{"compound": "WCr3B4", "space_group": "Imm2", "method": "r2SCAN meta-GGA", "W-site Vzz [×10²¹ V/m²]": -2.79, "asymmetry parameter of the electric field gradient at W": 0.88}
{"compound": "Ca2Ni4InSn3", "space_group": "P-4m2", "method": "r2SCAN meta-GGA", "PDOS(EF) of calcium 3d orbitals per eV per atom of Ca": 0.42, "PDOS(EF) of nickel 3d orbitals per eV per atom of Ni": 0.60, "PDOS(EF) of indium 5s orbitals per eV per atom of In": 0.051, "PDOS(EF) of indium 5p orbitals per eV per atom of In": 0.47, "PDOS(EF) of tin 5s orbitals per eV per atom of Sn": 0.048, "PDOS(EF) of tin 5p orbitals per eV per atom of Sn": 0.49}
{"compound": "Tl6AtBr5", "space_group": "C2/m", "method": "r2SCAN+rVV10", "density-of-states mass of conduction electrons [m_0]": 0.53, "conduction-band effective DOS at room temperature [cm⁻³]": 9.6e+18, "E_CB2 − E_CB1 [eV]": 0.84, "mh [m_0]": 0.44, "mh* (DOS) [m_0]": 0.91, "effective density of states in the valence band at room temperature [cm⁻³]": 2.2e+19}
{"compound": "C12H20N10O6Zn", "space_group": "P-1", "method": "r2SCAN+rVV10", "enthalpy of formation [eV/atom]": -0.34}
{"compound": "CaTiS3", "space_group": "Pnma", "method": "r2SCAN meta-GGA", "n(Ti 3d) per atom summed over filled states": 2.6, "n(S 3p) per atom summed over filled states": 4.9, "centre of gravity of the occupied S 3p states with respect to the top of the valence band [eV]": -2.43}
{"compound": "NaAcTc2O8", "space_group": "I-4", "method": "r2SCAN meta-GGA", "density-of-states mass of conduction electrons [m_0]": 2.0, "conduction-band effective DOS at room temperature [cm⁻³]": 6.9e+19, "energy distance to the next-lowest conduction band with the same spin orientation [eV]": 0.35, "absolute energy difference between the majority- and minority-spin conduction band edges [eV]": 0.07, "mh [m_0]": 13, "mh* (DOS) [m_0]": 12}
{"compound": "LaCuO2", "space_group": "P63/mmc", "method": "r2SCAN meta-GGA", "n(O 2p) per atom summed over filled states": 4.9, "centre of gravity of the occupied O 2p states with respect to the top of the valence band [eV]": -3.07}
{"compound": "YCuSnSe3", "space_group": "P21/m", "method": "r2SCAN shifted to the HSE06 gap", "n(0)": 3.11, "electronic contribution to the dielectric constant": 9.66, "refractive index at 589 nm": 3.67, "birefringence Δn at long wavelengths": 0.234, "birefringence at 589 nm": 0.594, "energy at which direct absorption first reaches 1 per micrometre [eV]": 2.14}